First-principles data

Task: estimate the DFT-PBE result for AgCu3OS (R3m) (remark: doubtful).
Answer: static permittivity 11.1

Q: What does DFT-PBEsol give for HfO2 (P42/nmc) (remark: doubtful)?
A: The static permittivity is 61.4.
As measured, HfO2 (phase not stated) has a static permittivity of 25 (bulk value).

Q: What does DFT-PBEsol give for La$_2$O$_3$ (P6/mmm)?
A: The static permittivity is 19.8.
As measured, La2O3 (P-3m1) has a static permittivity of 30 (approximate).

Task: estimate the PBE+D2 result for antifluorite Li$_2$Se.
Answer: static permittivity 7.0

Q: What does DFT-PBE give for ScTiTaO$_6$ (P4$_2$nm) (lattice parameters set to AlTiTaO$_6$ values)?
A: The static permittivity is 41.6.

Task: estimate the DFT-PBEsol result for α-AlF$_3$ ((0001) plane strained biaxially by +3%, remaining dimensions unchanged).
Answer: static permittivity 4.9
Experimentally, unstrained AlF3 (R-3c) has a static permittivity of 6.

Q: What does PBE+D3(BJ) give for Al$_2$SeS (P-6m2) (lattice parameters set to Ga$_2$SeS values)?
A: The static permittivity is 8.6.

Task: estimate the DFT-PBE result for Ga$_5$P$_3$As$_2$ (R3m) (remark: doubtful).
Answer: static permittivity 14.1